Computed values

compound & system & functional & remark & result \\
\hline
Mo(OH)_ads + H_ads -> Mo_ads + H$_2$O_ads on t-MoSi$_2$(112) (Si-terminated) & - & harmonic transition-state theory on RPBE//rev-vdW-DF2 & the saddle is only one stage's, and another may be higher; DFT didn't follow the whole path & log10(k$_f$/s⁻¹) at 200 °C, per site at unit coverages -5.3; log10(k$_f$/s⁻¹) at 300 °C, per site at unit coverages -2.2; log10(k$_f$/s⁻¹) at 400 °C, per site at unit coverages 0.0; log10 k$_b$ (s⁻¹ per site, unit coverages) at 300 °C 12.7 \\
decomposition of SiH$_2$SiH$_2$* into 2 SiH$_2$* over the Ru/Si-terminated (110) surface of RuSi in the CsCl structure & - & harmonic transition-state theory on r2SCAN+rVV10//rev-vdW-DF2 & the same calculation in rev-vdW-DF2 missed its lab check on barriers; a bond is so stretched that an adsorbate may be little more than its pieces & log10(k$_f$/s⁻¹) at 200 °C 6.7; log10(k$_f$/s⁻¹) at 300 °C 7.7; log10(k$_f$/s⁻¹) at 400 °C 8.4 \\
on Ir(111), the step Ir(cyclo-CCHCHCHCH)(a) → Ir(a) + cyclo-CCHCHCHCH(a) & - & harmonic transition-state theory on optB88-vdW//rev-vdW-DF2 & the same calculation in rev-vdW-DF2 missed its lab check on barriers & log10(k$_f$/s⁻¹) at 200 °C 3.9; log10(k$_f$/s⁻¹) at 300 °C 5.5; log10(k$_f$/s⁻¹) at 400 °C 6.7; log10 k$_b$ (s⁻¹ per site, unit coverages) at 300 °C 10.4 \\
the reaction SiH3CH3* → SiH2CH3* + H* on Si-terminated tetragonal WSi2(112) & - & harmonic transition-state theory on RPBE//rev-vdW-DF2 & the reactant is unbound in this method, so this means little & log10(k$_f$/s⁻¹) at 200 °C 7.3; log10(k$_f$/s⁻¹) at 300 °C 8.0; log10(k$_f$/s⁻¹) at 400 °C 8.5 \\
(CH$_3$)$_3$CNH* → (CH$_3$)$_3$CN* + H* on the Mo/N-terminated β-Mo$_2$N(001) surface & - & harmonic transition-state theory on rev-vdW-DF2 & this method missed its lab check on barriers & log10(k$_f$/s⁻¹) at 200 °C 5.2; log10(k$_f$/s⁻¹) at 300 °C 6.7; log10(k$_f$/s⁻¹) at 400 °C 7.7; log10 k$_b$ (s⁻¹ per site, unit coverages) at 300 °C 1.3 \\
CH$_2$CC(ads) → CHCC(ads) + H(ads) on the Ru(10$\bar{1}$5) surface & - & harmonic transition-state theory on r2SCAN+rVV10//rev-vdW-DF2 & the same calculation in rev-vdW-DF2 missed its lab check on barriers & log10(k$_f$/s⁻¹) at 200 °C 5.6; log10(k$_f$/s⁻¹) at 300 °C 7.0; log10(k$_f$/s⁻¹) at 400 °C 8.0; log10 k$_b$ (s⁻¹ per site, unit coverages) at 300 °C 6.2 \\
reaction Ir(CH3NC(CH2)NCH3)(CO)2* → Ir(CO)2* + CH3NC(CH2)NCH3* on Si-terminated IrSi(011) (axes b < a < c) & - & harmonic transition-state theory on rev-vdW-DF2 & this method missed its lab check on barriers & log10(k$_f$/s⁻¹) at 200 °C 7.3; log10(k$_f$/s⁻¹) at 300 °C 8.3; log10(k$_f$/s⁻¹) at 400 °C 9.1; log10 k$_b$ (s⁻¹ per site, unit coverages) at 300 °C 4.0 \\
the reaction SiHCH2CHCH2* → SiCH2CHCH2* + H* on Co/Si-terminated CoSi(100) & - & harmonic transition-state theory on r2SCAN+rVV10//rev-vdW-DF2 & the same calculation in rev-vdW-DF2 missed its lab check on barriers; the slab's lower magnetic state isn't used & log10(k$_f$/s⁻¹) at 200 °C 9.9; log10(k$_f$/s⁻¹) at 300 °C 10.5; log10(k$_f$/s⁻¹) at 400 °C 11.0; log10 k$_b$ (s⁻¹ per site, unit coverages) at 300 °C 13.1 \\
elementary step N$_2$H$_4$* → NH$_2$NH* + H* on (CH$_3$)$_3$CN-covered Mo(110) with 1.7 preadsorbed (CH$_3$)$_3$CN per nm² & supercell area of 1.75 nm² & harmonic transition-state theory on RPBE//rev-vdW-DF2 & - & log10(k$_f$/s⁻¹) at 200 °C 7.5; log10(k$_f$/s⁻¹) at 300 °C 8.4; log10(k$_f$/s⁻¹) at 400 °C 9.1; log10 k$_b$ (s⁻¹ per site, unit coverages) at 300 °C -2.9 \\
SiH$_3$I* → SiH$_3$* + I* on Si-terminated C54-TiSi$_2$(111) (15.4 preadsorbed Si/nm²) & supercell area of 1.36 nm² & harmonic transition-state theory on optB88-vdW//rev-vdW-DF2 & the same calculation in rev-vdW-DF2 missed its lab check on clean surfaces' barriers; the surface itself rearranges; the layer is metastable & log10(k$_f$/s⁻¹) at 200 °C 7.0; log10(k$_f$/s⁻¹) at 300 °C 7.9; log10(k$_f$/s⁻¹) at 400 °C 8.5; log10 of the fraction of gas-phase collisions with the surface that lead to reaction at 300 °C -2.8 \\
the reaction SiH2N(CH3)2* → SiHN(CH3)2* + H* on Si-terminated PtSi(011) (axes b < a < c) & - & harmonic transition-state theory on r2SCAN+rVV10//rev-vdW-DF2 & the same calculation in rev-vdW-DF2 missed its lab check on barriers & log10(k$_f$/s⁻¹) at 200 °C 3.1; log10(k$_f$/s⁻¹) at 300 °C 4.9; log10(k$_f$/s⁻¹) at 400 °C 6.2; log10 k$_b$ (s⁻¹ per site, unit coverages) at 300 °C 0.2 \\
surface reaction CH$_3$CH$_2$CH$_3$* → CH$_3$CHCH$_3$* + H* on the Al-terminated γ-TiAl(110) surface & - & harmonic transition-state theory on RPBE//rev-vdW-DF2 & the reactant is unbound in this method, so this means little & log10(k$_f$/s⁻¹) at 200 °C -6.0; log10(k$_f$/s⁻¹) at 300 °C -2.9; log10(k$_f$/s⁻¹) at 400 °C -0.7 \\